- ordered GeS0.5Se0.5 [No. 14]: LDA hole mass (harmonic mean over directions) 0.407 m_e
- Ti2Si2MoC5 [No. 156]: rMS-RPBEl density of states within about 0.4 eV of the Fermi level 0.313 states/eV per atom
- GaSi2GeC3N [Pm]: GGA-PBEsol bulk modulus 205 GPa
- TaNbSn [I4mm]: GGA-PBEsol volume 18.7 Å³ per atom